HSE06 run on InSb-I, Hf_In defect finished: nearest-neighbour Hf–Sb distance, charge state +1 = 2.82 angstrom, off-center displacement of Hf (charge state +1) = 0.10 angstrom